First-principles data

r2SCAN's bands fitted to HSE06's (with spin-orbit coupling) gives Rb2Te3 (space group Pnma) (temperature: 600, bands: hse06, carriers: electrons, doping: 19) a band gap of the bands used, in HSE06 with spin-orbit coupling of 1.35 eV.
r2SCAN+U predicts that Cu2MoO4(115) (space group Fddd) (remark: perhaps lowered by a distortion) has a surface energy of 0.25 J/m².
r2SCAN predicts that SrCaLaBiO6(11-2) (space group P21) (remark: may be polar) has a surface energy of 1.17 J/m².
PBEsol gives EuGe2-type SrGe2 a resistivity at 300 K of 45.0 μΩ cm.